[HISS + transition-state theory with a kT/h prefactor] threefold-coordinated Ga atom with one dangling bond and three N neighbours, near the interface between SiO2 and the polar faces of GaN, 0.7 Å into the GaN from interface 1, the Ga face, (0001), of GaN against SiO2, total charge 0, reaction: Ga-H → bare Ga + H on a nearby anion (remark: one path at one site in one model; not checked against measurements): lg(kf/s⁻¹), ZPE-corrected, at 125 °C = -10.2, lg(kf/s⁻¹), ZPE-corrected, at 400 °C = -0.5
[r2SCAN+rVV10 + transition-state theory with a kT/h prefactor] regular indium-oxygen bond near the interface of amorphous Al2O3 on amorphous InGaZnO4, 2.0 Å into the amorphous InGaZnO4 from interface 1, total charge 0, reaction: In-O + H2 → In-H + H-O (remark: one path at one site in one model; the bonds that change differ from those named; not checked against measurements): lg(kf/s⁻¹), ZPE-corrected, at 125 °C = 3.9, lg(kf/s⁻¹), ZPE-corrected, at 400 °C = 7.8, log10 of the backward rate constant in s⁻¹, including ZPE correction, at 125 °C = -1.9, log10 of the backward rate constant in s⁻¹, including ZPE correction, at 400 °C = 4.4
[r2SCAN+rVV10 + transition-state theory with a kT/h prefactor] three-coordinated Si defect (2 × Si, 1 × O neighbors) near the interface of Si(001) with a SiO2/HfO2 stack, SiO2 next to the Si, 0.6 Å into the Si from interface 1, the upper (001) face of Si against SiO2, total charge 0, reaction: Si• + H2 → Si-H + H (remark: one path at one site in one model; the released atom ends up bonded, not free; the same calculation in HSE06 missed its lab check): lg(kf/s⁻¹), ZPE-corrected, at 125 °C = -0.1, lg(kf/s⁻¹), ZPE-corrected, at 400 °C = 5.4, log10 of the backward rate constant in s⁻¹, including ZPE correction, at 125 °C = 6.0, log10 of the backward rate constant in s⁻¹, including ZPE correction, at 400 °C = 9.1
[r2SCAN + transition-state theory with a kT/h prefactor] Si dangling bond bonded to two C atoms and one N atom near the interface between nitrided SiO2 and 4H-SiC(11-20), 0.6 Å into the 4H-SiC from interface 1, total charge +1, reaction: Si-H + H in a bond of the channel → bare Si + H2 (remark: one path at one site in one model; the bonds that change differ from those named; the same calculation in HSE06 missed its lab check): lg(kf/s⁻¹), ZPE-corrected, at 125 °C = 4.4, lg(kf/s⁻¹), ZPE-corrected, at 400 °C = 8.1, log10 of the backward rate constant in s⁻¹, including ZPE correction, at 125 °C = 0.5, log10 of the backward rate constant in s⁻¹, including ZPE correction, at 400 °C = 5.8
[HSE06 + transition-state theory with a kT/h prefactor] N dangling bond (backed by two Si) near the interface of Si2N2O on Si(001), 0.9 Å into the amorphous Si2N2O from interface 1, total charge 0, reaction: N• + H2 → N-H + H (remark: one path at one site in one model; the dangling bond's spin starts on another atom; the released atom ends up bonded, not free; an end point may not be fully relaxed; more than one step, with one saddle converged; not checked against measurements): lg(kf/s⁻¹), ZPE-corrected, at 125 °C = 1.5, lg(kf/s⁻¹), ZPE-corrected, at 400 °C = 6.4
[r2SCAN+rVV10 + transition-state theory with a kT/h prefactor] Si dangling bond backed by two Si and one Ge near the SiO2/Si0.5Ge0.5(001) interface, with the Si0.5Ge0.5 strained to Si, 0.8 Å into the Si0.5Ge0.5 from interface 2, total charge 0, reaction: Si• + H2O → Si-OH + H (remark: one path at one site in one model; the released atom ends up bonded, not free; not checked against measurements): lg(kf/s⁻¹), ZPE-corrected, at 125 °C = 2.6, lg(kf/s⁻¹), ZPE-corrected, at 400 °C = 7.1, log10 of the backward rate constant in s⁻¹, including ZPE correction, at 125 °C = -6.3, log10 of the backward rate constant in s⁻¹, including ZPE correction, at 400 °C = 1.8
[r2SCAN + transition-state theory with a kT/h prefactor] DB_Si (Ge2Si back-bond configuration) near the Si0.75Ge0.25(001)/SiO2/HfO2 interface (Si0.75Ge0.25 at the in-plane lattice constant of Si), 0.6 Å into the Si0.75Ge0.25 from interface 4, the lower (001) face of Si0.75Ge0.25 against SiO2, total charge 0, reaction: Si-H → bare Si + H on a nearby anion (remark: one path at one site in one model; the same calculation in HSE06 missed its lab check): lg(kf/s⁻¹), ZPE-corrected, at 125 °C = -17.3, lg(kf/s⁻¹), ZPE-corrected, at 400 °C = -4.7
[HISS + transition-state theory with a kT/h prefactor] Si dangling bond backed by two Si and one O near the SiO2/Si0.75Ge0.25(001) interface, with the Si0.75Ge0.25 strained to Si, 0.7 Å into the Si0.75Ge0.25 from interface 2, total charge +1, reaction: among the atoms of Si-H + H on an anion, a step that breaks O-H and forms H-H (remark: one path at one site in one model; a more direct path may be much lower; the H2 is bound to the site; the same calculation in HSE06 missed its lab check): lg(kf/s⁻¹), ZPE-corrected, at 125 °C = 10.9, lg(kf/s⁻¹), ZPE-corrected, at 400 °C = 11.9
[HISS + transition-state theory with a kT/h prefactor] O monovacancy close to the am-Al2O3/beta-Ga2O3(-201) heterointerface, 1.0 Å into the amorphous Al2O3 from interface 2, total charge +1, reaction: H in the O vacancy → the vacancy + H on a nearby anion (remark: one path at one site in one model; not checked against measurements): lg(kf/s⁻¹), ZPE-corrected, at 125 °C = -27.0, lg(kf/s⁻¹), ZPE-corrected, at 400 °C = -10.5
[HSE06 + transition-state theory with a kT/h prefactor] O vacancy near the SiO2/Si(001) interface (model 2), 1.4 Å into the Si from interface 1, total charge 0, reaction: Si-Si + NH3 → Si-NH2 + H-Si (remark: one path at one site in one model; the bonds that change differ from those named; may include a change elsewhere in the stack; not checked against measurements): lg(kf/s⁻¹), ZPE-corrected, at 125 °C = -1.2, lg(kf/s⁻¹), ZPE-corrected, at 400 °C = 4.8, log10 of the backward rate constant in s⁻¹, including ZPE correction, at 125 °C = 3.0, log10 of the backward rate constant in s⁻¹, including ZPE correction, at 400 °C = 7.3
[HSE06 + transition-state theory with a kT/h prefactor] vacant O site near the boundary between non-crystalline SiO2 and non-crystalline InGaZnO4 (model 2), 5.4 Å into the amorphous SiO2 from interface 1, total charge 0, reaction: Si-Si + H2O → Si-OH + H-Si (remark: one path at one site in one model; may include a change elsewhere in the stack; not checked against measurements): lg(kf/s⁻¹), ZPE-corrected, at 125 °C = -16.3, lg(kf/s⁻¹), ZPE-corrected, at 400 °C = -4.2, log10 of the backward rate constant in s⁻¹, including ZPE correction, at 125 °C = -16.8, log10 of the backward rate constant in s⁻¹, including ZPE correction, at 400 °C = -4.4
[RPBE + transition-state theory with a kT/h prefactor] regular zinc-oxygen bond near the interface of amorphous HfO2 on amorphous InGaZn4O7, 1.9 Å into the amorphous InGaZn4O7 from interface 2, total charge 0, reaction: Zn-O + H2 → Zn-H + H-O (remark: one path at one site in one model; may include a change elsewhere in the stack; not checked against measurements): lg(kf/s⁻¹), ZPE-corrected, at 125 °C = 3.5, lg(kf/s⁻¹), ZPE-corrected, at 400 °C = 7.6
[RPBE + transition-state theory with a kT/h prefactor] trivalent Ge center back-bonded to two Ge atoms and one O atom near the Ge(001)/Al2O3 interface, 0.9 Å into the Ge from interface 1, the upper (001) face of Ge against Al2O3, total charge 0, reaction: Ge• + H2 → Ge-H + H (remark: one path at one site in one model; the released atom ends up bonded, not free; not checked against measurements): lg(kf/s⁻¹), ZPE-corrected, at 125 °C = 5.9, lg(kf/s⁻¹), ZPE-corrected, at 400 °C = 9.0
[r2SCAN + transition-state theory with a kT/h prefactor] Si4O5N2 on Si(001), Si dangling bond (backed by three Si, a model of the Pb1 centre) near the interface, 1.0 Å into the Si from interface 2, total charge +1, reaction: Si-H + H on an anion → bare Si + H2 (remark: one path at one site in one model; the H2 is bound to the site; the same calculation in HSE06 missed its lab check): lg(kf/s⁻¹), ZPE-corrected, at 125 °C = 8.2, lg(kf/s⁻¹), ZPE-corrected, at 400 °C = 10.3
[HISS + transition-state theory with a kT/h prefactor] O vacancy near the amorphous HfO2/amorphous InGa3Zn2O8 interface, 1.0 Å into the amorphous HfO2 from interface 1, total charge +1, reaction: H in the O vacancy → the vacancy + H on a nearby anion (remark: one path at one site in one model; not checked against measurements): lg(kf/s⁻¹), ZPE-corrected, at 125 °C = -20.4, lg(kf/s⁻¹), ZPE-corrected, at 400 °C = -6.5
[r2SCAN+rVV10 + transition-state theory with a kT/h prefactor] Ge3≡Ge• dangling bond near the GeO2/Ge(001) interface, 0.9 Å into the Ge from interface 1, total charge 0, reaction: Ge-H + H2O → Ge-OH + H2 (remark: one path at one site in one model; not checked against measurements): lg(kf/s⁻¹), ZPE-corrected, at 125 °C = -7.2, lg(kf/s⁻¹), ZPE-corrected, at 400 °C = 1.2